Crystal & System & Method & Ground-state q$_{Bader}$(Mg) [e] & Bader charge on Mg in the core-hole state, including the charge of the hole [e] \\
\hline
clean (100)-oriented MgO surface & surface Mg atom (bonded to 5 O, and to O of the adsorbate; 0.1 Å above the adsorbate-free surface's top heavy atom; one of 2 alike) beside adsorbed atomic O, coverage 0.71 per nm² & r²SCAN on r²SCAN+rVV10 geometries & 1.68 & 2.27 \\